First-principles data

crystal, symmetry, functional, result
LaTaO4(001) on a rhombohedral MoS2(0001) substrate, -, r2SCAN+rVV10, work of separation 0.377 J/m²; shortest distance across 2.92 Å; interface dipole -0.137 eV
ZrPtGa, No. 190, r²SCAN, shear modulus 82 GPa; Young's modulus 211 GPa